crystal  space group  case  functional  result
Ba2CaSeO6(100)  Fm-3m  outermost layer CaSeO4, subsurface O and, on the other side, outermost layer O, subsurface 2 Ba  r²SCAN  mean surface energy 0.97 J/m²; filled surface states above valence top 0.72 eV; empty surface states below conduction bottom 0.48 eV; mean tensile surface stress averaged over directions 1.7 N/m
Cd2SnGeP4  I-4  (001) surface, ending in half a plane of P over CdGe and, on the other side, ending in half a plane of P over CdSn  r²SCAN  mean surface energy 0.78 J/m²; filled surface states above valence top 0.15 eV; mean tensile surface stress averaged over directions 1.1 N/m
PaC2(101)  I4/mmm  outermost layer Pa, subsurface C and, on the other side, outermost layer C, subsurface C  r²SCAN  mean surface energy 2.59 J/m²; mean tensile surface stress averaged over directions -1.9 N/m
Sc3CuO(110)  P4/mbm  outermost layer Sc, subsurface Sc2O2 and, on the other side, outermost layer Sc2Cu2, subsurface Sc  r²SCAN  mean surface energy 1.35 J/m²; mean tensile surface stress averaged over directions 1.4 N/m
GeSb4Te6S  P-3m1  (0001) surface, ending in Te over Sb and Te and, on the other side, ending in Te over Sb and S  r2SCAN+rVV10  mean surface energy 0.16 J/m²; cleavage energy 20.3 meV/Å²; mean tensile surface stress averaged over directions 0.1 N/m
TmPd2Si2(001)  I4/mmm  outermost layer Tm, subsurface Si and, on the other side, outermost layer Si, subsurface 2 Pd  r²SCAN  mean surface energy 1.81 J/m²; mean tensile surface stress averaged over directions 0.1 N/m
La2Ni2Al  C2/c  (110) surface, ending in 2 La over Ni and, on the other side, ending in Ni over La  r²SCAN  mean surface energy 1.01 J/m²; mean tensile surface stress averaged over directions 1.5 N/m
η-Nb3Fe3N(110)  -  outermost layer Nb2Fe3N, subsurface Fe and, on the other side, outermost layer Fe, subsurface 2 Nb  r²SCAN  mean surface energy 2.67 J/m²; mean tensile surface stress averaged over directions 1.9 N/m
AlV2O4(110)  I41/amd  outermost layer Al, subsurface V2O4 and, on the other side, outermost layer V2O4, subsurface Al  r²SCAN  mean surface energy 1.97 J/m²; mean tensile surface stress averaged over directions 1.1 N/m
LaMg4Co  Pmma  (001) surface, ending in Mg over 2 Mg and, on the other side, ending in Co over 2 Mg  r²SCAN  mean surface energy 0.86 J/m²; mean tensile surface stress averaged over directions 0.3 N/m
SrBi2SnS6(0001)  R3  outermost layer Bi, subsurface 3 S and, on the other side, outermost layer Sn, subsurface 3 S  r2SCAN+rVV10  mean surface energy 0.52 J/m²; mean tensile surface stress averaged over directions 0.2 N/m
La2Rh3IrGe4  P-4m2  (001) surface, ending in half a plane of La over Ge  r²SCAN  mean surface energy 1.24 J/m²; mean tensile surface stress averaged over directions 0.8 N/m